DFT results

PBEsol predicts that Ruddlesden–Popper Sr3V2O7 (I4/mmm) (at 1.5 GPa) has a D(E) averaged from about 0.4 eV below to about 0.4 eV above EF of 0.296 states/eV per atom and a largest local magnetic moment (spin contribution) of 0.033 μB.
PBEsol gives Mn13Co2 (C2/m) (at 2.5 GPa) (remark: doubtful) a D(E) averaged from about 0.4 eV below to about 0.4 eV above EF of 1.318 states/eV per atom, a degree of spin polarisation around EF of 10.59 % and a largest local magnetic moment (spin contribution) of 1.290 μB.
r2SCAN+SOC predicts that SnSc3O2 (P63/mmc) has a D(E) averaged from about 0.4 eV below to about 0.4 eV above EF of 0.460 states/eV per atom.
r2SCAN gives CrTiB4 (P6/mmm) (at the lattice parameters of MnCrB4) a D(E) averaged from about 0.4 eV below to about 0.4 eV above EF of 0.437 states/eV per atom.